crystal & case & theory & remark & result \\
\hline
M-phase (P21/c) Hf$_{0.5}$Zr$_{0.5}$O$_{2}$ ($\bar{1}$01) film with 8 layers of metal ions and vacuum on both sides & alternating Hf/Zr layers, coverage of 1 NH$_{3}$ per 35 Å² surface cell on each side & r²SCAN+rVV10 & not checked against measurements & mean QTAIM charge of the cations in cation plane 1 from the surface (top and bottom averaged) 2.59 e; mean QTAIM charge of the cations in cation plane 2 from the surface (top and bottom averaged) 2.66 e; mean QTAIM charge of the cations in cation plane 3 from the surface (top and bottom averaged) 2.66 e; mean QTAIM charge of the cations in cation plane 4 from the surface (top and bottom averaged) 2.66 e \\
bare (111) face of copper & reaction Ti(NMe2)4 → C8H23N4Ti* + H* (by C-H scission; Ti(NMe2)4 = tetrakis(dimethylamido)titanium), A = 0.88 nm² per cell & rev-vdW-DF2//r²SCAN+rVV10 & not checked against measurements & reaction energy before product desorption, relative to the separated reactants -0.38 eV \\